{"formula": "SnZrS₂Se₂", "case": "aluminum atom occupying a tin lattice site in a sheet, 25% Al-doped, at an in-plane biaxial strain of -0.5%", "xc": "LDA", "remark": "doubtful", "workfunction [eV]": 6.47}
{"formula": "PbSnTe2", "sg": "Amm2", "case": "Sb substituting for Sn, 1 in 6", "xc": "PET-OMat-S (machine-learned potential)", "remark": "doubtful: it includes the strain energy of another functional's geometry", "substitution energy E_sub [eV]": 0.66}
{"formula": "monoclinic intermetallic LuLi₃Ag₂", "sg": "C2/m", "xc": "r²SCAN", "theoretical density [g/cm³]": 5.954, "mean nearest-neighbour distance [Å]": 2.802, "c-axis length [Å]": 6.888, "angle β between the conventional lattice vectors a and c [degrees]": 109.6, "average nearest-neighbor distance around Li (CN = 12) [Å]": 3.051}
{"formula": "tetragonal intermetallic Mg₃Sc₄Hf", "sg": "P4/mmm", "case": "neutral scandium-on-magnesium antisite defect (site 1 of 2), cell size N_atoms = 32", "xc": "HSE", "electronic density of states near the Fermi level (within about 0.4 eV) [states/eV per atom]": 0.747}
{"formula": "rhombohedral Ga₃In₂AsSb₄(112̄0)", "sg": "R3m", "case": "4.4 Å thick", "xc": "LDA", "ionization potential (IP) [eV]": 5.01}
{"formula": "rhombohedral silver tantalate", "sg": "R3̄c", "case": "neutral silver-site vacancy, cell size N_atoms = 40", "xc": "GGA-PBEsol", "remark": "doubtful: the moment doesn't fit the electron count, so bands are partly filled on this k-mesh", "total spin magnetic moment of the cell [Bohr magnetons]": 0.524, "maximum local spin moment [Bohr magnetons]": 0.050}
{"formula": "orthorhombic intermetallic Sr₂Ag₃InBi₄", "sg": "C222", "case": "palladium atom occupying a silver lattice site (4-fold site), site fraction 1/9", "xc": "HSE", "substitution energy E_sub [eV]": -0.59}
{"formula": "BaSrGe3", "sg": "Cmcm", "case": "(001) surface, 6.3 Å film", "xc": "rev-vdW-DF2", "electronic density of states near the Fermi level (within about 0.2 eV) [states/eV per atom]": 0.600}